| crystal | space group | system | functional | result | experimental value |
|---|---|---|---|---|---|
| CaLaSn2SiP3S12 | P1 | - | SCAN | average volume per atom 23 Å^3/atom | - |
| rhombohedral CoBe8Ga intermetallic | R3m, rhombohedral | spin-orbit: if heavy | r²SCAN | ρph(300 K) along the best-conducting direction (r2SCAN, SOC-corrected where applicable) 26.40 μΩ·cm; r2SCAN electrical resistivity anisotropy ratio (max/min, including any SOC correction) 1.22; Ziman resistivity ρe-ph at T = 77 K (r²SCAN plus SOC correction, if any) 2.15 μΩ·cm; (1/ρ)(dρ/dT) of the phonon-limited resistivity at 300 K in r2SCAN with any SOC correction 0.465 % per K; τ_Drude (300 K, r2SCAN, SOC-corrected where applicable) 11.8 fs; ωp (r2SCAN + SOC correction, if any) 3.73 eV | - |
| tetragonal AlO6ScTe | P42nm, tetragonal | gap: HSE06, wavelength: 589, thickness: 500 | r2SCAN with spin-orbit coupling, by independent particles and with the shift to HSE06's gap, at 589 nm | refractive index n at 589 nm with SOC (below the direct band gap) 1.94; SOC-included birefringence at 589 nm (if the photon energy is less than the direct gap) 0.098 | - |
| tetragonal Ge5Te2 | P-4m2, tetragonal | - | rev-vdW-DF2 | theoretical density 5.32 g/cm³; E_compound − E_competing phases 95 meV/atom; N(EF) 0.26 per eV per atom | - |
| monoclinic As8Ba2Ce4RaSr | C2/m, monoclinic | - | r²SCAN | modulus of rigidity 32 GPa; elastic modulus (E) 80 GPa | - |
| monoclinic CdCs2GeSe4 | C2/c, monoclinic | temperature: 300 | r2SCAN+rVV10 | lattice contribution to the thermal conductivity at 300 K, maximized over direction (Boltzmann equation, r2SCAN functional) 0.30 W m-1 K-1; isotropic average of the lattice thermal conductivity tensor at 300 K without isotopic disorder (phonon Boltzmann equation, r2SCAN meta-GGA) 0.29 W m-1 K-1; four-phonon scattering rate of heat-carrying phonons normalized to their total rate at 300 K (Boltzmann equation, r2SCAN functional) 23.7 %; thermal-conductivity-weighted median phonon mean free path at 300 K from r2SCAN BTE calculations 13.1 nm; aa component of the lattice thermal conductivity tensor at 300 K (BTE with r2SCAN force constants) 0.30 W m-1 K-1; phonon thermal conductivity along b at 300 K from r²SCAN Boltzmann transport calculations 0.29 W m-1 K-1 | - |
| rhombohedral rhenium boride (ReB2) | R-3m, rhombohedral | - | optB86b-vdW | theoretical density 12.52 g/cm³; E_compound − E_competing phases 77 meV/atom; N(EF) 0.21 per eV per atom | ReB2 (P63/mmc): density 12.669 g/cm³ (X-ray) |
| cubic ErMgHg2 intermetallic | Fm-3m, cubic | (110) face | LDA | workfunction 4.2 eV | - |